DFT results

Q: What does r²SCAN on r²SCAN+rVV10 geometries give for an F atom (in F5W; bonded to W; F-W 1.87 Å) of the adsorbed product of the step WF6 → WF5* + F* on unfunctionalized (10-10) face of ZnO in the wurtzite structure (at a coverage of 0.75/nm²) (remark: the product may have lower forms; less sure, as electrons probably drifted into a level that the hole pulls down)?
A: The QTAIM charge of F in the presence of the core hole, including the hole's charge is 0.05 e and the screening electrons gained by the adsorbate with the core hole (Bader count, which overstates charge transfer) is 0.46.

Q: What does r²SCAN on r²SCAN+rVV10 geometries give for an F atom (in F5Ta; bonded to Ta; F-Ta 1.83 Å) of reacted TaF5 (turned into ClF5Ta (with Cl from the slab, on Si)) on Si(100)-(2×1), with one Cl on each dimer atom (coverage 0.85 per nm²) (remark: other products may be lower)?
A: The Bader charge on F in the ground state is -0.59 e, the QTAIM charge of F in the presence of the core hole, including the hole's charge is 0.08 e and the screening electrons gained by the adsorbate with the core hole (Bader count, which overstates charge transfer) is 0.23.

Task: estimate the r²SCAN on r²SCAN+rVV10 geometries result for an F atom (bonded to Al of the surface; accepting 2 H bonds from O) of reacted HF (split into F (on Al) and H (on O)) on α-Al2O3(1-102) after hydroxylation, with 4.1 OH/nm² in terminal and 4.1 OH/nm² in bridging positions (at a coverage of 0.82/nm²) (remark: other products may be lower).
Answer: Bader charge on F in the ground state -0.86 e, QTAIM charge of F in the presence of the core hole, including the hole's charge -0.03 e and screening electrons gained by the adsorbate with the core hole (Bader count, which overstates charge transfer) 0.16

Task: estimate the r²SCAN on r²SCAN+rVV10 geometries result for an F atom (bonded to W, and to Zr of the surface; one of 3 alike) of intact adsorbed WF6 on clean m-ZrO2(-111) (at a coverage of 0.75/nm²) (remark: at best metastable, as a reacted form is lower).
Answer: Bader charge on F in the ground state -0.69 e, QTAIM charge of F in the presence of the core hole, including the hole's charge 0.00 e, screening electrons gained by the adsorbate with the core hole (Bader count, which overstates charge transfer) 0.21 and range of initial-state F 1s core-level shifts among like atoms (max − min) 0.19 eV